| Crystal | Space group | Case | Functional | Remark | Result |
|---|---|---|---|---|---|
| ordered Hf0.5Zr0.5O2 | Pc | pair made of H at an interstitial site and a Si substitutional on Hf, polar orthorhombic phase, Hf and Zr in alternate (001) planes, charge -1, C1 symmetry, local vibrational mode: the 6th highest of 6, mainly a stretch of O-Si | DFT (r2SCAN) | - | fractional contribution to the mode's kinetic energy from the larger contributor of 2 oxygen atoms 1.66 Å from the defect's silicon 0.48; fraction of the mode's kinetic energy localized on the defect's Si atom 0.32; fraction of the mode's kinetic energy localized on the defect's H atom 0.04; fraction of the mode's kinetic energy on an O atom 1.66 Å from the defect's Si (smaller fraction of 2 such atoms) 0.03 |
| Hf(OH)2(H2O)6²⁺ (aq) | - | singlet complex with a dodecahedral structure | ωB97M-V/SMD//B3LYP-D4 with no outer waters | - | ε_HOMO -10.858 eV; lowest virtual orbital energy ε_L (possibly a diffuse state) 0.367 eV; solvation free energy (continuum model) -984.5 kJ/mol; electric dipole moment with respect to the center of mass 13.22 D |
| AlB2-type TaB2 | P6/mmm | - | DFT (PBEsol) | not checked against measurements | (ħω_p,a)² 82.5 eV²; squared Drude plasma frequency (ħω_p)² along c 88.9 eV² |
| amorphous SiO2 with 4.1 OH per nm² | - | Mo atom (in C8H25MoN4; bonded to 4 N, and to 2 O of the surface) of reacted Mo(NMe2)4 (turned into C8H25MoN4 (with H from the slab, on O)), coverage 0.69 per nm² | PBEsol ΔSCF on r2SCAN+rVV10 geometries | not checked against measurements; one small patch, and a learned potential made the glass; the surface is metastable, as it has a lower form; other products may be lower; less sure for a transition metal in a compound | core-level Mo 3d5/2 binding-energy shift (relative to Mo bonded to 4 N in gaseous Mo(NMe2)4) 0.27 eV |